Simulation summary

* clean TiN(100), (cyclopentadienyl)indium adsorbed on a full inhibitor layer of butanethiol (bound by BuSH → C4H9S* + ½ H2; 5.6 per nm²), 1.78 nm² cell, gas at 10 Pa: transition-state theory on optB88-vdW//r2SCAN+rVV10 (remark: not checked against measurements; the reference layer relaxed to a lower form; with estimated vibrations) log10 of the equilibrium fractional coverage by the intact molecule, ignoring reactions (250 °C) -9.6
* clean (110) surface of copper, MoCl5 adsorbed on a full inhibitor layer of aniline (bound by aniline → C6H6N* + ½ H2; 3.7 per nm²), less one molecule per cell,, 1.08 nm² cell, gas at 10 Pa: transition-state theory on r2SCAN+rVV10 (remark: not checked against measurements; with estimated vibrations) log10 of the equilibrium fractional coverage by the intact molecule, ignoring reactions (400 °C) 0.0
* hydroxylated monoclinic HfO₂(1̄11) slab with a terminal OH density of 2.3 nm⁻² and a bridging OH density of 2.3 nm⁻², tricarbonyl(trimethylenemethane)ruthenium adsorbed on a full inhibitor layer of (dimethylamino)trimethylsilane (bound by SiMe3(NMe2) + H* → SiC3H9* + C2H7N; 3.1 per nm²), less one molecule per cell,, 1.31 nm² cell, gas at 10 Pa: transition-state theory on optB88-vdW//r2SCAN+rVV10 (remark: not checked against measurements; the reference layer relaxed to a lower form; with estimated vibrations) log10 of the equilibrium fractional coverage by the intact molecule, ignoring reactions (250 °C) -9.0
* clean (0001) surface of ruthenium, HfCl4 adsorbed on a full inhibitor layer of butyltrihydroxysilane (bound by Si(nBu)(OH)3 → SiC4H11O3* + ½ H2; 5.1 per nm²), less one molecule per cell,, 1.57 nm² cell, gas at 10 Pa: transition-state theory on optB88-vdW//r2SCAN+rVV10 (remark: not checked against measurements; it binds more strongly between the inhibitors; the reference layer relaxed to a lower form; with estimated vibrations) log10 of the equilibrium fractional coverage by the intact molecule, ignoring reactions (250 °C) -7.9
* clean (110) surface of tungsten, H2 adsorbed on a full inhibitor layer of aniline (bound by aniline → C6H6N* + ½ H2; 2.7 per nm²), 1.48 nm² cell, gas at 10 Pa: transition-state theory on r2SCAN+rVV10 (remark: this method missed its lab check on layers' densities and losses) log10 of the equilibrium fractional coverage by the intact molecule, ignoring reactions (250 °C) -7.5
* a-SiO₂ (F coverage: 4.1 nm⁻²), methoxo(methyl)bis(methylcyclopentadienyl)hafnium adsorbed, 1.45 nm² cell, gas at 10 Pa: transition-state theory on HSE06-D3(BJ)//r2SCAN+rVV10 (remark: not checked against measurements; one patch of a glass that a learned potential made; the adsorbed molecule has a nearly broken bond; the slab has a lower form) log10 of the equilibrium fractional coverage by the intact molecule, ignoring reactions (250 °C) -9.9
* Mo(110) with a (2×1) overlayer of 0.5 ML O in threefold hollow sites, tricarbonyl(trimethylenemethane)ruthenium adsorbed on a full inhibitor layer of (dimethylamino)trimethylsilane (bound by SiMe3(NMe2) → SiC3H9* + C2H6N*; 1.1 per nm²), less one molecule per cell,, 1.82 nm² cell, gas at 10 Pa: transition-state theory on rev-vdW-DF2//r2SCAN+rVV10 (remark: not checked against measurements; with estimated vibrations) log10 of the equilibrium fractional coverage by the intact molecule, ignoring reactions (250 °C) -8.2